DFT results

Q: What does r²SCAN+rVV10 give for the reaction Zr-O + HCl → Zr-Cl + H-O of one molecule with one Zr-O bond in non-crystalline Zr₂Al₂O₇ (at one 2.17 Å bond picked for a low transition state and for a low product, with the attacked Zr bonded to 7 O, and the leaving O to 1 Al and 2 Zr at angles of 99° and 138° to the bond, before the molecule comes) (remark: a learned potential made the glass)?
A: The Bader charge of the attacked Zr is 2.66 e and the Bader charge of the leaving O is -1.44 e.